First-principles data

SrMn2O6 (space group P-31m); HSE06; sizes of the largest moments within atomic spheres (Mn): 2.54 μB; sizes of the largest moments within atomic spheres (O): 0.60 μB
SrScIrO₆ (space group No. 149); HSE06; sizes of the largest moments within atomic spheres (Ir): 0.81 μB; sizes of the largest moments within atomic spheres (O): 0.25 μB
RaAgF₆ (space group No. 166); HSE06; sizes of the largest moments within atomic spheres (Ag): 0.44 μB
Cu₂InBr₈ (space group No. 12); HSE06; sizes of the largest moments within atomic spheres (Cu): 0.57 μB; sizes of the largest moments within atomic spheres (Br): 0.12 μB
AgMgMnCl₆ (space group No. 163); HSE06; sizes of the largest moments within atomic spheres (Mn): 4.16 μB
Li₂NiRhO₄ (space group No. 10); HSE06; sizes of the largest moments within atomic spheres (Ni): 1.65 μB; sizes of the largest moments within atomic spheres (Rh): 0.55 μB
CdCoTeO6 (space group P-31c); HSE06; sizes of the largest moments within atomic spheres (Co): 1.02 μB
Sr3SbO6 (space group R-3); HSE06; sizes of the largest moments within atomic spheres (O): 0.26 μB